Simulation summary

orthorhombic Na₂CdSiSeS₃ (space group Cmc2₁)
functional: DFT-HSE06
average volume per atom: 22.0 Å^3/atom

monoclinic Y₃ScGeBiTe₂ (space group Pm)
functional: r2SCAN+SOC
average volume per atom: 28.1 Å^3/atom